Relaxed structures from a DFT study of Si on Ga's site at the As core of the Frank partial of vacancy type in GaAs (F-43m)

They can include metastable forms and reference structures, such as a clean host or a free molecule. Learned potentials proposed many of the starting structures, and made any amorphous part.

The defect in the dipole's cell (As308Ga307Si, charge +1), relaxed in r2SCAN:
616
Lattice="21.3215 -21.2769 -1.8854 20.0624 21.2769 1.9412 0 0 16.0337" pbc="T T T"
As 23.971 -11.876 0.047
Ga 26.29 -11.043 0.023
As 26.29 -8.583 0.03
Ga 28.538 -7.618 0.002
As 33.071 -7.455 0.029
Ga 7.875 -6.609 0.042
Ga 35.275 -6.261 0.046
As 28.508 -5.208 0.018
As 14.823 -4.923 0.043
Ga 24.008 -4.542 0.038
As 7.925 -4.15 0.035
Ga 30.554 -3.885 0.029
As 35.281 -3.734 0.045
Ga 3.364 -2.948 0.019
Ga 37.641 -2.85 0.049
As 24.103 -2.106 0.035
Ga 29.543 -1.696 0.034
Ga 19.542 -1.168 0.046
Ga 26.369 -1.219 0.019
As 3.515 -0.466 0.011
As 37.712 -0.353 0.042
Ga 8.45 0.118 0.027
As 19.109 -18.341 0.087
Ga 21.498 -17.582 0.087
As 21.587 -15.118 0.069
Ga 23.945 -14.342 0.053
Ga 16.952 -14.099 0.074
As 17.001 -11.631 0.069
Ga 19.351 -10.949 0.063
Ga 12.439 -10.393 0.068
As 19.377 -8.497 0.063
As 12.442 -7.938 0.08
Ga 21.702 -7.754 0.05
Ga 14.81 -7.365 0.051
As 21.705 -5.308 0.051
Ga 17.18 -4.324 0.061
Ga 10.28 -3.508 0.115
As 17.216 -1.903 0.059
Ga 12.566 -0.612 0.185
Ga 14.975 2.128 0.222
As 12.634 1.772 0.835
As 10.337 -1.205 0.872
Ga 9.471 7.563 1.786
As 7.359 6.182 1.936
As 14.095 7.658 1.922
As 9.534 10.025 1.873
As 16.31 11.03 1.946
Ga 11.684 11.329 1.91
As 18.64 14.328 1.949
As 21.051 17.571 1.95
Ga 27.459 -14.29 2.028
As 27.474 -11.786 2.037
Ga 29.687 -10.626 2.011
As 29.76 -8.161 2.028
Ga 25.15 -7.768 2.035
Ga 31.891 -6.788 2.037
As 25.147 -5.316 2.039
Ga 27.406 -4.389 2.021
As 31.887 -4.272 2.035
As 4.493 -3.833 2.029
Ga 6.874 -3.138 2.023
Ga 34.057 -2.934 2.042
As 20.674 -2.012 2.048
As 27.728 -1.957 2.025
Ga 22.989 -1.244 2.038
As 7.043 -0.629 2.014
As 34.068 -0.304 2.035
Ga 4.748 0.317 2.035
Ga 38.959 0.454 2.041
Ga 31.881 0.994 2.026
As 22.994 1.185 2.039
Ga 25.303 1.959 2.025
As 4.964 2.818 2.008
As 32.161 3.48 2.017
Ga 7.385 3.598 2.004
Ga 34.548 4.032 2.02
As 25.308 4.37 2.016
As 18.546 4.532 2.041
Ga 27.656 4.937 2.013
Ga 20.834 5.314 2.021
As 34.655 6.521 2.01
As 27.728 7.374 1.998
As 20.851 7.753 1.988
Ga 30.112 7.875 2.003
Ga 23.166 8.495 1.99
Ga 16.339 8.589 1.959
As 30.126 10.336 1.995
As 23.192 10.937 1.976
Ga 25.534 11.624 1.984
Ga 18.615 11.874 1.959
As 25.57 14.069 1.976
Ga 20.981 15.114 1.958
As 22.677 -18.405 2.1
Ga 17.942 -17.49 2.09
As 25.118 -15.144 2.066
As 18.065 -15.009 2.078
Ga 20.428 -14.278 2.074
As 20.48 -11.814 2.067
As 13.547 -11.331 2.067
Ga 22.817 -11.047 2.053
Ga 15.902 -10.707 2.07
As 22.84 -8.587 2.052
As 15.916 -8.252 2.068
As 8.97 -7.557 2.051
Ga 18.27 -7.619 2.066
Ga 11.344 -7.009 2.093
As 18.286 -5.18 2.067
As 11.357 -4.567 2.099
Ga 20.605 -4.45 2.055
Ga 13.742 -4.107 2.081
As 13.792 -1.711 2.062
Ga 16.138 -1.086 2.097
As 16.274 1.313 2.096
Ga 18.532 2.102 2.062
Ga 13.993 5.263 2.126
As 11.572 4.744 2.54
As 12.755 1.499 3.364
As 10.851 6.88 3.663
Ga 12.897 8.276 3.905
As 12.893 10.711 3.922
Ga 15.132 11.774 3.948
As 15.149 14.252 3.939
As 17.504 17.602 3.942
Ga 19.875 18.405 3.948
As 19.976 20.881 3.932
Ga 26.275 -11.039 4.041
As 26.28 -8.579 4.044
Ga 28.513 -7.585 4.023
As 33.075 -7.468 4.039
Ga 7.862 -6.62 4.049
As 28.494 -5.185 4.034
Ga 24.01 -4.543 4.045
As 7.902 -4.154 4.041
Ga 30.553 -3.882 4.037
As 35.28 -3.735 4.045
Ga 3.343 -2.955 4.022
As 24.1 -2.108 4.045
Ga 29.542 -1.694 4.02
Ga 26.367 -1.225 4.039
As 3.455 -0.472 4.01
As 37.71 -0.352 4.045
Ga 1.136 0.399 4.001
As 30.539 0.502 4.035
Ga 35.364 0.516 4.03
As 26.405 1.157 4.038
Ga 21.87 2.026 4.046
Ga 15.04 2.11 4.02
As 8.557 2.597 4.032
As 35.621 3.048 4.028
Ga 3.75 3.654 3.988
As 28.74 4.127 4.038
As 21.922 4.46 4.032
Ga 31.132 4.482 4.034
Ga 24.23 5.203 4.036
Ga 17.435 5.352 4.042
As 31.213 6.944 4.013
Ga 33.583 7.483 4.016
As 24.276 7.633 3.995
As 17.441 7.784 3.983
Ga 26.618 8.288 3.983
Ga 19.737 8.594 3.993
As 26.644 10.722 3.982
As 19.749 11.039 3.97
Ga 29.021 11.264 3.998
Ga 22.075 11.806 3.978
As 22.117 14.258 3.967
Ga 24.469 14.979 3.979
Ga 17.468 15.134 3.95
As 19.106 -18.341 4.099
Ga 21.495 -17.581 4.103
As 21.581 -15.117 4.084
Ga 23.938 -14.34 4.072
Ga 16.95 -14.102 4.081
As 23.961 -11.875 4.062
As 17.001 -11.634 4.074
Ga 19.351 -10.949 4.071
Ga 12.45 -10.41 4.072
As 19.378 -8.498 4.069
As 12.463 -7.966 4.071
Ga 21.703 -7.755 4.057
Ga 14.822 -7.369 4.092
Ga 35.276 -6.263 4.053
As 21.707 -5.308 4.058
As 14.849 -4.933 4.103
Ga 17.199 -4.328 4.087
Ga 10.28 -3.653 4.142
Ga 37.639 -2.848 4.056
As 17.275 -1.909 4.088
Ga 19.581 -1.164 4.064
Ga 12.702 -0.797 4.08
Ga 8.217 0.086 4.081
As 19.573 1.268 4.09
As 15.176 4.505 4.083
Ga 11.033 3.068 4.242
As 10.344 -1.233 4.739
Ga 28.621 1.834 4.794
Ga 9.556 7.32 5.784
As 9.6 9.872 5.83
As 7.348 6.143 5.893
As 13.994 7.518 5.938
Ga 11.685 11.308 5.923
Ga 27.495 -14.313 6.04
As 27.489 -11.804 6.032
Ga 29.718 -10.674 5.955
As 29.774 -8.193 6.001
Ga 25.145 -7.763 6.048
Ga 31.89 -6.787 6.036
Ga 27.403 -4.38 6.041
As 31.888 -4.268 6.041
As 4.47 -3.842 6.031
Ga 6.842 -3.161 6.045
As 27.742 -1.952 6.039
As 6.921 -0.634 6.049
As 34.131 -0.334 6.046
Ga 4.659 0.334 6.017
Ga 31.941 0.874 6.036
As 22.951 1.172 6.048
Ga 25.23 1.919 6.032
As 4.951 2.819 5.991
As 32.158 3.416 6.027
Ga 7.378 3.59 5.999
Ga 34.534 4.022 6.031
As 25.347 4.35 6.023
Ga 27.678 5.069 6.02
Ga 20.814 5.3 6.037
As 34.653 6.511 6.024
As 27.713 7.468 6.007
As 20.86 7.741 5.994
Ga 30.113 7.889 6.012
Ga 16.248 8.516 5.977
Ga 23.172 8.492 5.998
As 30.135 10.342 6.004
As 23.19 10.931 5.984
As 16.282 10.98 5.958
Ga 25.534 11.599 5.992
Ga 18.59 11.847 5.97
As 25.564 14.047 5.983
As 18.625 14.308 5.959
Ga 20.966 15.101 5.967
As 21.034 17.561 5.958
As 22.693 -18.405 6.108
Ga 17.94 -17.488 6.101
As 25.138 -15.148 6.07
As 18.061 -15.006 6.09
Ga 20.423 -14.277 6.086
As 20.477 -11.811 6.078
As 13.545 -11.328 6.086
Ga 22.812 -11.043 6.066
Ga 15.904 -10.726 6.084
As 22.837 -8.584 6.064
As 15.928 -8.279 6.086
As 8.974 -7.565 6.054
Ga 18.275 -7.63 6.081
Ga 11.362 -7.085 6.081
As 25.145 -5.311 6.052
As 18.297 -5.195 6.086
As 11.406 -4.661 6.074
Ga 20.61 -4.459 6.068
Ga 13.739 -4.003 6.099
Ga 34.073 -2.948 6.05
As 20.674 -2.025 6.075
As 13.842 -1.558 6.124
Ga 22.984 -1.255 6.056
Ga 16.194 -1.032 6.086
Ga 38.947 0.455 6.058
As 16.064 1.371 6.126
Ga 18.395 2.112 6.075
As 18.515 4.538 6.065
Ga 13.903 5.063 6.074
As 12.102 3.427 6.392
As 10.365 -1.193 7.302
Ga 28.62 1.836 7.268
As 10.704 6.857 7.842
Ga 8.317 0.19 7.932
Ga 12.828 8.195 7.934
As 12.875 10.66 7.932
As 15.14 14.243 7.948
Ga 26.289 -11.044 8.041
As 26.29 -8.584 8.046
Ga 28.537 -7.618 8.018
As 33.07 -7.457 8.046
As 28.507 -5.208 8.034
As 7.916 -4.162 8.036
Ga 30.554 -3.886 8.045
Ga 10.282 -3.612 7.972
Ga 3.352 -2.95 8.036
Ga 29.544 -1.696 8.049
Ga 26.37 -1.219 8.038
As 3.477 -0.467 8.041
Ga 1.15 0.399 8.023
As 30.536 0.502 8.035
As 26.406 1.161 8.028
As 19.573 1.262 8.05
As 8.58 2.817 8.032
As 35.62 3.048 8.039
Ga 3.774 3.651 7.999
As 28.739 4.131 8.007
As 21.927 4.456 8.036
Ga 31.131 4.484 8.015
Ga 24.231 5.2 8.01
As 31.214 6.944 8.016
Ga 33.581 7.487 8.027
As 24.272 7.63 8.007
As 17.45 7.784 7.978
Ga 26.613 8.285 8.028
Ga 19.744 8.592 7.987
As 26.641 10.716 8.007
As 19.75 11.037 7.976
Ga 29.015 11.259 8.006
Ga 15.11 11.757 7.953
Ga 22.074 11.803 7.984
As 22.112 14.254 7.974
Ga 24.462 14.97 7.98
Ga 17.461 15.129 7.959
As 17.498 17.6 7.951
Ga 19.87 18.405 7.96
As 19.968 20.882 7.955
As 19.112 -18.341 8.106
Ga 21.502 -17.582 8.108
As 21.587 -15.118 8.088
Ga 23.946 -14.343 8.075
Ga 16.951 -14.1 8.095
As 23.971 -11.877 8.065
As 17.003 -11.633 8.092
Ga 19.351 -10.949 8.085
Ga 12.438 -10.402 8.093
As 19.38 -8.498 8.086
As 12.45 -7.952 8.105
Ga 21.703 -7.755 8.071
Ga 14.815 -7.374 8.082
Ga 7.869 -6.626 8.053
Ga 35.274 -6.262 8.065
As 21.708 -5.308 8.075
As 14.843 -4.937 8.086
Ga 24.009 -4.542 8.058
Ga 17.193 -4.327 8.087
As 35.279 -3.735 8.063
Ga 37.639 -2.849 8.069
As 24.106 -2.107 8.059
As 17.242 -1.907 8.104
Ga 19.559 -1.168 8.084
Ga 12.66 -0.58 8.076
As 37.708 -0.353 8.068
Ga 35.363 0.516 8.062
Ga 21.87 2.022 8.051
As 15.125 4.521 8.115
Ga 17.397 5.356 8.073
Ga 14.97 2.118 8.223
Ga 10.71 4.35 8.156
As 12.608 1.754 8.849
Ga 9.477 7.556 9.808
As 7.36 6.186 9.948
As 14.095 7.653 9.938
As 9.537 10.019 9.892
Ga 11.685 11.327 9.927
Ga 29.687 -10.628 10.028
As 29.76 -8.162 10.044
Ga 27.408 -4.389 10.039
As 4.505 -3.828 10.037
Ga 6.892 -3.15 10.034
As 27.73 -1.957 10.044
As 7.123 -0.64 9.981
Ga 4.795 0.318 10.012
Ga 31.88 0.995 10.043
Ga 25.301 1.959 10.042
As 4.973 2.821 10.018
As 32.16 3.479 10.035
Ga 7.384 3.61 10.025
Ga 34.547 4.032 10.041
As 25.306 4.367 10.034
Ga 27.653 4.936 10.031
Ga 20.831 5.312 10.038
As 34.655 6.52 10.035
As 27.727 7.37 10.016
As 20.848 7.749 10.005
Ga 30.109 7.873 10.02
Ga 23.162 8.492 10.007
Ga 16.339 8.585 9.976
As 30.126 10.33 10.013
As 23.189 10.933 9.993
As 16.308 11.027 9.963
Ga 25.529 11.619 9.998
Ga 18.613 11.871 9.976
As 25.565 14.063 9.987
As 18.637 14.325 9.967
Ga 20.978 15.111 9.976
As 21.043 17.569 9.967
As 22.693 -18.407 10.117
Ga 17.944 -17.491 10.108
As 25.125 -15.152 10.083
As 18.067 -15.011 10.097
Ga 20.43 -14.28 10.093
Ga 27.465 -14.294 10.05
As 20.482 -11.816 10.085
As 27.476 -11.789 10.054
As 13.544 -11.322 10.097
Ga 22.819 -11.049 10.071
Ga 15.9 -10.709 10.093
As 22.842 -8.589 10.07
As 15.917 -8.256 10.097
Ga 25.151 -7.77 10.054
As 8.963 -7.553 10.066
Ga 18.269 -7.62 10.089
Ga 11.32 -6.962 10.074
Ga 31.89 -6.79 10.054
As 25.15 -5.318 10.057
As 18.288 -5.181 10.096
As 11.323 -4.496 10.065
Ga 20.606 -4.451 10.079
As 31.886 -4.272 10.051
Ga 13.716 -4.103 10.093
Ga 34.056 -2.934 10.06
As 20.678 -2.014 10.084
As 13.707 -1.683 10.088
Ga 22.99 -1.244 10.064
Ga 16.105 -1.065 10.105
As 34.066 -0.304 10.055
Ga 38.961 0.455 10.068
As 22.993 1.184 10.057
As 16.263 1.325 10.11
Ga 18.53 2.101 10.074
As 18.543 4.529 10.057
Ga 13.996 5.258 10.135
As 11.581 4.716 10.544
As 12.751 1.46 11.404
As 10.857 6.857 11.682
Ga 12.896 8.268 11.922
As 12.893 10.706 11.938
Ga 28.514 -7.585 12.04
Ga 3.372 -2.949 12.042
Ga 29.542 -1.694 12.034
Si 12.594 -0.796 12.032
As 3.539 -0.469 12.027
Ga 8.373 0.083 12.004
Ga 1.191 0.395 12.018
Ga 35.363 0.516 12.05
As 8.555 2.608 12.04
As 35.622 3.047 12.047
Ga 3.767 3.643 12.013
As 21.919 4.459 12.049
As 31.213 6.945 12.031
Ga 33.58 7.491 12.039
As 24.275 7.632 12.012
As 17.438 7.777 12.001
Ga 26.616 8.29 11.998
Ga 19.735 8.591 12.01
As 26.644 10.723 11.997
As 19.75 11.038 11.987
Ga 29.02 11.267 12.011
Ga 15.131 11.772 11.965
Ga 22.076 11.807 11.994
As 15.15 14.25 11.956
As 22.122 14.261 11.983
Ga 24.476 14.981 11.993
Ga 17.469 15.134 11.969
As 17.506 17.602 11.961
Ga 19.879 18.405 11.97
As 19.981 20.881 11.968
As 19.113 -18.342 12.115
Ga 21.504 -17.586 12.12
As 21.586 -15.121 12.099
Ga 23.943 -14.345 12.088
Ga 16.95 -14.104 12.098
As 23.964 -11.879 12.078
As 17.002 -11.636 12.092
Ga 19.352 -10.951 12.088
Ga 26.277 -11.043 12.058
Ga 12.437 -10.362 12.086
As 26.282 -8.581 12.061
As 19.381 -8.5 12.087
As 12.432 -7.9 12.087
Ga 21.705 -7.757 12.075
As 33.076 -7.468 12.056
Ga 14.805 -7.356 12.104
Ga 7.875 -6.597 12.067
Ga 35.276 -6.263 12.069
As 21.71 -5.311 12.077
As 28.495 -5.185 12.051
As 14.818 -4.914 12.122
Ga 24.013 -4.544 12.063
Ga 17.177 -4.321 12.099
As 7.925 -4.129 12.059
Ga 30.554 -3.883 12.054
As 35.281 -3.735 12.061
Ga 10.288 -3.542 12.123
Ga 37.641 -2.849 12.074
As 24.105 -2.11 12.066
As 17.222 -1.9 12.106
Ga 19.547 -1.162 12.081
Ga 26.371 -1.225 12.057
As 37.71 -0.352 12.065
As 30.537 0.501 12.052
As 26.405 1.157 12.055
As 19.565 1.269 12.105
Ga 21.866 2.024 12.061
Ga 15.049 2.101 12.055
As 28.741 4.127 12.054
As 15.162 4.497 12.101
Ga 31.131 4.485 12.051
Ga 24.227 5.202 12.052
Ga 17.427 5.343 12.058
Ga 11.011 3.074 12.28
As 10.405 -1.182 12.706
Ga 28.62 1.835 12.81
Ga 9.559 7.318 13.805
As 9.601 9.871 13.845
As 7.355 6.138 13.913
Ga 11.685 11.306 13.939
As 27.491 -11.806 14.049
Ga 29.717 -10.673 13.97
As 29.774 -8.192 14.017
Ga 4.789 0.311 14.044
Ga 25.23 1.92 14.048
As 4.977 2.81 14.015
As 32.158 3.416 14.043
Ga 7.397 3.58 14.038
Ga 34.533 4.022 14.048
As 25.348 4.351 14.038
Ga 27.68 5.072 14.035
As 34.653 6.512 14.041
As 13.999 7.527 13.957
As 27.715 7.472 14.023
As 20.862 7.743 14.011
Ga 30.115 7.896 14.028
Ga 16.253 8.523 13.994
Ga 23.175 8.497 14.013
As 30.132 10.352 14.021
As 23.196 10.937 14
As 16.286 10.985 13.975
Ga 25.541 11.61 14.007
Ga 18.595 11.852 13.987
As 25.576 14.062 14
As 18.632 14.314 13.976
Ga 20.976 15.108 13.984
As 21.054 17.568 13.974
As 22.7 -18.406 14.126
Ga 17.941 -17.489 14.115
As 25.142 -15.152 14.086
As 18.063 -15.008 14.105
Ga 20.425 -14.279 14.1
Ga 27.5 -14.317 14.058
As 20.479 -11.814 14.093
As 13.538 -11.311 14.091
Ga 22.814 -11.045 14.081
Ga 15.902 -10.723 14.095
As 22.839 -8.586 14.08
As 15.919 -8.274 14.093
Ga 25.147 -7.764 14.065
Ga 18.27 -7.627 14.091
As 8.975 -7.545 14.075
Ga 11.349 -6.99 14.116
Ga 31.89 -6.788 14.052
As 25.147 -5.313 14.069
As 18.285 -5.191 14.094
As 11.335 -4.546 14.134
Ga 20.603 -4.459 14.079
Ga 27.405 -4.38 14.058
As 31.888 -4.268 14.058
Ga 13.683 -3.972 14.102
As 4.503 -3.827 14.052
Ga 6.886 -3.131 14.071
Ga 34.074 -2.949 14.066
As 20.663 -2.024 14.08
As 27.745 -1.952 14.057
As 13.689 -1.493 14.089
Ga 22.978 -1.254 14.067
Ga 16.099 -1.03 14.096
As 7.098 -0.625 14.056
As 34.129 -0.335 14.062
Ga 38.963 0.454 14.069
Ga 31.939 0.873 14.053
As 22.95 1.174 14.063
Ga 18.395 2.109 14.094
As 18.51 4.538 14.083
Ga 13.902 5.078 14.096
Ga 20.813 5.3 14.053
As 16.06 1.375 14.158
As 12.108 3.445 14.404
Ga 28.621 1.836 15.284
As 10.707 6.854 15.862
As 12.875 10.663 15.949
Ga 1.178 0.396 16.027
As 26.406 1.162 16.044
Ga 3.782 3.645 16.016
As 28.74 4.133 16.023
Ga 31.133 4.484 16.031
Ga 24.234 5.203 16.025
As 31.213 6.947 16.031
Ga 33.579 7.497 16.037
As 24.276 7.635 16.023
As 17.455 7.792 15.995
Ga 12.826 8.197 15.953
Ga 26.619 8.292 16.043
Ga 19.749 8.598 16.004
As 26.645 10.727 16.023
As 19.756 11.043 15.992
Ga 29.022 11.275 16.023
Ga 15.111 11.759 15.97
Ga 22.081 11.811 16
As 15.143 14.245 15.964
As 22.124 14.263 15.991
Ga 24.477 14.985 15.999
Ga 17.465 15.131 15.975
As 17.506 17.602 15.966
Ga 19.883 18.405 15.974
As 19.993 20.882 15.962
As 30.536 0.502 16.052
Ga 35.365 0.515 16.074
As 19.572 1.263 16.068
Ga 21.871 2.022 16.067
As 8.605 2.8 16.067
As 35.621 3.046 16.052
As 15.128 4.532 16.137
As 21.928 4.458 16.052
Ga 17.399 5.363 16.093
Ga 10.703 4.338 16.182
